Computed values

With r2SCAN, we obtain for substitutional P on the Ga site at the Ga-core 90° Shockley partial in cubic GaAs (gallium(III) arsenide) (F4̄3m, No. 216) (Burgers vector 1/6⟨112⟩, line along ⟨110⟩, glide plane (111), core structure: glide set, with the double-period reconstruction, one defect per 16.0 Å of line) (remark: not checked against measurements; includes the potential of a charged line, which depends on the cell) a charge transition level ε(+2/+1) at the dislocation core, relative to the bulk VBM of 0.59 eV and a charge transition level ε(+1/0) at the dislocation core, relative to the bulk VBM of 0.75 eV.